Calculated properties

optB88-vdW//rev-vdW-DF2 run on dissociation of adsorbed CH3CHCH2 into adsorbed CH2CHCH2 and adsorbed H on the Si-terminated (011) surface of PtSi (b < a < c setting) precovered with 15.8 Si per nm², slab cell with a surface area of 1.58 nm² (remark: not checked against measurements; the surface itself rearranges; the layer rearranges into a lower form than its reference; an adsorbed state may be short-lived; the search may have missed a lower arrangement of the layer) finished: reaction energy with each species adsorbed separately = 0.08 eV